First-principles data

crystal, case, method, remark, "Ga 2p initial-state CLS (binding-energy scale, perfect-crystal reference) of one atom at a distance of 2.3 Å from the defect centre [eV]", "initial-state Ga 2p core-level binding-energy shift relative to the perfect crystal (single atom 2.5 Å from the defect center, lower value of the 2 inequivalent sites at that distance) [eV]", "initial-state chemical shift of the gallium 2p binding energy, referenced to the perfect lattice, for the atom with the higher value of 2 distinct kinds lying 2.5 Å from the centre of the defect [eV]", "Ga 2p initial-state CLS (binding-energy scale, perfect-crystal reference) of one atom at a distance of 3.1 Å from the defect centre [eV]", "Ga 2p initial-state CLS (binding-energy scale, perfect-crystal reference) of one atom at a distance of 3.2 Å from the defect centre [eV]", "Ga 2p initial-state CLS (binding-energy scale, perfect-crystal reference) of one atom at a distance of 3.4 Å from the defect centre [eV]"
GaN, "Mg-on-Ga substitution adjacent to a F-on-N substitution, charge state -1", r2SCAN, "such values missed their lab check, which had only other elements", -0.18, -0.57, 0.17, -0.45, -0.50, -0.53